(112̄0) rhombohedral PtTe surface [#166], film 7.9 angstroms in thickness by MACE-MPA-0 (machine-learned potential) => surface energy 0.8 J/m2
ZrTiO4 [Pmma], (100) surface, 3.9 Å film by PET-OMAD-S (machine-learned potential) => surface energy 0.7 J/m2
(100) orthorhombic Cd₃SSe₂ surface [#44], film 4.3 angstroms in thickness by DFT-PBEsol (remark: doubtful: it includes the strain energy of another functional's geometry) => surface energy 0.4 J/m2
(100) ThCr2Si2-type ScCo₂Si₂ surface, film 3.7 angstroms in thickness by SevenNet-0 (machine-learned potential) => surface energy 1.9 J/m2